gaseous SiH3(StBu)⁻, doublet, anion of: (tert-butanethiolato)silane by ωB97X-D3(BJ) (remark: the ion is at best metastable) => min. Si-H distance (centre to ligand) 1.508 Å, maximum centre-to-ligand Si–H distance 1.574 Å, r(Si-S) 2.453 Å, smallest H–Si–H bond angle 98 degrees, widest H–Si–H angle 105 degrees, min ∠H-Si-S 88 degrees
gaseous cyclo[CH(SiH3)CHCHCHCH] by PBE0-D3(BJ) => shortest Si-H distance 1.480 Å, upper end of the Si-H bond length range 1.49 Å, Si-C bond distance 1.90 Å, shortest C-H distance 1.080 Å, upper end of the C-H bond length range 1.09 Å, shortest C-C distance 1.350 Å
gaseous SiH3(dmp), name: (3-dimethylaminopropyl)silane by ωB97X-D3(BJ) => min. Si-H distance (centre to ligand) 1.487 Å, maximum centre-to-ligand Si–H distance 1.501 Å, centre-to-ligand Si–C distance 1.888 Å, r(Si-N) 2.752 Å, min ∠C-Si-H 104 degrees, ∠(C–Si–H)_max 115 degrees
gaseous SiH3(NHMe)⁺, doublet, cation of: (methylamino)silane by ωB97X-D3(BJ) => min. Si-H distance (centre to ligand) 1.469 Å, maximum centre-to-ligand Si–H distance 1.476 Å, r(Si-N) 1.844 Å, smallest H–Si–H bond angle 115 degrees, widest H–Si–H angle 117 degrees, min ∠H-Si-N 102 degrees
gaseous SiH3(NC4H8), NC4H8: pyrrolidino by PBE0-D3(BJ) => minimum Si-H distance from the central atom to a ligand 1.486 Å, upper end of the range of central Si to ligand H distances 1.496 Å, Si-N internuclear separation (center-ligand) 1.714 Å, IAO atomic charge at the Si center 0.78 e, Q_Bader of the central Si 2.82 e
gaseous SiH2(NH2)⁻, singlet, anion of: amidodihydridosilicon by ωB97X-D3(BJ) => min. Si-H distance (centre to ligand) 1.542 Å, maximum centre-to-ligand Si–H distance 1.557 Å, r(Si-N) 1.832 Å, H–Si–H angle 93 degrees, min ∠H-Si-N 98 degrees, ∠(H–Si–N)_max 102 degrees
gaseous SiH3(OAc)⁺, doublet, in loosely held pieces, cation of: (acetato)silane by ωB97X-D3(BJ) => shortest Si–H distance 1.462 Å, shortest Si–O distance 1.753 Å